* monoclinic ZrO2 (P21/c), (001) surface, 7.8 Å film: PBE0@PBE E_vac − E_CBM 2.19 eV; vs experiment: ZrO2 (phase not stated): electron affinity 2.07 eV